Ni2Y2SiTe (R3m, No. 160), (11-20) slab, 6.4 Å slab / PET-OMat-S+D3(BJ) (machine-learned potential) / surface energy 1.5 J/m2
intermetallic AgCuIn4 (I422, No. 97), (100) slab, 13.5 Å slab / GGA-PBEsol / surface energy 0.7 J/m2
Mg4CdCuO6 (magnesium cadmium copper oxide) (P2/m, No. 10), O-site N (N_O) (site 1 of 4), 8.33% N doping / DFT-LDA / lattice constant a 5.261 Å / lattice constant b 2.990 Å / lattice constant c 7.478 Å / mean distance from the doped site to its 5 nearest neighbours 2.108 Å / change in volume per atom 0.372 %
In3Ga5Se8 (indium gallium selenide), two-dimensional crystal / GGA-PBEsol (remark: doubtful) / hole mass (harmonic mean over directions) 3.493 m_e
TaMoSe4 (P-6m2), neutral Ta interstitial, 24-atom cell, from the pure elements / r²SCAN (remark: doubtful: it includes the strain energy of another functional's geometry) / defect formation energy 1.2 eV
LaAuSb2 (lanthanum gold antimonide) (P4/nmm, No. 129), (100) slab, 6.6 Å slab / GGA-PBEsol (remark: doubtful) / density of states within about 0.2 eV of the Fermi level 0.519 states/eV per atom
Ca2TiSnO6 (I4/m) / SevenNet-l3i5+D3(BJ) (machine-learned potential) (remark: doubtful: the cell and its end members may not have kept one structure) / energy of mixing from CaTiO3 and CaSnO3 in the I4/mcm structure 3.070 meV/atom
Ba2AgSb (barium silver antimonide) (Fm-3m, No. 225), (110) slab, 11.8 Å slab / GGA-PBE / electron affinity 2.7 eV
Hf6NiSb2 (hafnium nickel antimonide) (P-62m, No. 189), Sb-site Bi (Bi_Sb), 25% Bi doping / GGA-PBE / density of states within about 0.4 eV of the Fermi level 0.617 states/eV per atom
intermetallic Au2Ag (P-3m1, No. 164), (11-20) slab, 7.2 Å slab / GGA-PBE (remark: doubtful) / density of states within about 0.2 eV of the Fermi level 0.232 states/eV per atom
Sb4S3Se3, two-dimensional crystal / DFT-LDA / theoretical band gap 0.7 eV
BaSrTi2O6 (barium strontium titanium oxide) (Amm2, No. 38) / vdW-DF-cx / energy of formation -3.5 eV/atom
AlGa3P3Sb (Pmm2, No. 25) / DFT-LDA (remark: doubtful) / mean electron mass 0.17 m_e
SnSi9 (tin silicide) (Cm, No. 8), neutral Sn antisite on the Si site (Sn_Si) (site 1 of 9), 30-atom cell, Si-rich growth conditions / r2SCAN+rVV10 / defect formation energy -0.3 eV
Ga3Al5As8 (P3m1), Zn substituting for Ga (site 2 of 3), 1 in 9 / GGA-PBE / theoretical gap between filled and empty levels 0.000 eV
GaIn5As2PSb3 (Pm, No. 6) / GGA-PBEsol / volume 30 Å³/atom
C54-TiSi2 / GGA-PBEsol / density of states within about 0.2 eV of the Fermi level 0.373 states/eV per atom
CuS (copper sulfide) (Cmcm, No. 63), S-site P (P_S) (5-fold site), 16.7% P doping / MS2 / density of states within about 0.4 eV of the Fermi level 0.411 states/eV per atom
SiGeO4 (C222_1, No. 20) / SevenNet-0 (machine-learned potential) / volume 15 Å³/atom
corundum-type In2O3, (0001) slab, 4.8 Å slab / HSE / theoretical smallest direct gap 2.624 eV; vs measured: bulk In2O3 (cubic, Ia-3): band gap 2.8 eV
Si5C (I-4m2) / RPBE / density of states within about 0.4 eV of the Fermi level 0.083 states/eV per atom
scheelite-type WPbO4 (I4_1/a, No. 88) / GGA-PBEsol / lattice constant a 5.465 Å / lattice constant c 11.91 Å / density 8.499 g/cm³ / mean distance to the nearest neighbour 1.932 Å / shortest distance between two atoms 1.800 Å; vs measured: a = 5.44, c = 12.01 Å (tetragonal), density 8.28 g/cm³ (tetragonal)
Pd2InAs (palladium indium arsenide) (Pmn2_1, No. 31), (100) slab, 5.3 Å slab / r²SCAN / density of states within about 0.2 eV of the Fermi level 0.409 states/eV per atom
InAlN2 (indium aluminum nitride) (P3m1, No. 156), (11-20) slab, 9.8 Å slab / DFT-LDA / surface energy 1.6 J/m2
InTlPt10AsP (Pmm2, No. 25) / PET-OMat-S (machine-learned potential) / volume 17 Å³/atom
Sn2SSe3 (P-3m1, No. 164), Sn-site Nb (Nb_Sn) (next to 6 Se), 8.33% Nb doping / GGA-PBE (remark: doubtful) / net spin moment of the cell 0.244 μB / largest spin moment on one atom 0.129 μB
Sc3InN4 (scandium indium nitride) (I4/mmm, No. 139), (100) slab, 11.3 Å slab / GGA-PBEsol / electron affinity 2.8 eV
YInTeSe (R3m), neutral Te vacancy, 28-atom cell / GGA-PBEsol / mean outward shift of the defect site's first shell of neighbours -0.478 Å / largest shift of a host atom 1.002 Å
scheelite-type VYO4 (I4_1/a, No. 88) / GGA-PBE (remark: doubtful: it includes the strain energy of another functional's geometry) / energy of formation -3.0 eV/atom
In6Te2Se3S (Cm, No. 8) / PBE+D3(BJ) (remark: doubtful) / mean electron mass 0.17 m_e
MoWSi2C4 (P3m1, No. 156), Si-site Al (Al_Si) (site 1 of 2), 1/8 substitution / GGA-PBEsol / density of states within about 0.4 eV of the Fermi level 0.394 states/eV per atom
YScAl2O6 (yttrium scandium aluminum oxide) (R3, No. 146) / SevenNet-l3i5 (machine-learned potential) / shear modulus (Hill average) 81.86 GPa / Young's modulus (Hill average) 212.4 GPa / highest zone-centre vibration of the computed cell 704.7 cm⁻¹ / energy of mixing from ScAlO3 and YAlO3 in the R32 structure -12.73 meV/atom / Poisson's ratio (Hill average) 0.298 / longitudinal speed of sound in a polycrystal 8.107 km/s